DFT results

Calculations on silver hydrogen fluoride (R-3m) with PBE yield a volume of 15 Å³/atom.